Simulation summary

| compound | symmetry | system | theory | calculated smallest direct gap [eV] |
|---|---|---|---|---|
| In2MgSSeTe2 | P1 | - | GGA-PBEsol | 1.069 |
| ordered Ga0.5Al1.5NP | Pm | [001] axis strained by +4.5%, remaining dimensions unchanged | GW (G₀W₀@HSE06) | 1.954 |